[r2SCAN] complex of one oxygen vacancy and 2 hydrogen atoms near the interface of amorphous SiO2 with the β-Ga2O3(-201) substrate, 1.0 Å into the β-Ga2O3 from interface 1 (remark: one site in one model; includes a wider rearrangement of the stack; its depth differs with its charge; not checked against measurements): binding energy (positive if bound) relative to 2 separate atoms of interstitial H 5.9 Å into the amorphous SiO2 (Fermi level at mid-gap of β-Ga2O3) = 0.15 eV